ScAsO3 in R3m, No. 160 / r2SCAN (remark: without LO-TO splitting) / highest phonon wavenumber at q = 0 (without LO–TO splitting): 750 1/cm